First-principles data

Crystal, Symmetry, Case, Theory, WF [eV]
Lu5Pd4Zr10N20, C2/m, (021) slab, r2SCAN, 3.57
Ti3BO, Pnma, (100) surface, r2SCAN, 3.76
ReSiP, P3m1, (11-20) slab, r2SCAN, 4.86
Re3Co, P63/mmc, (20-21) surface, r2SCAN, 5.07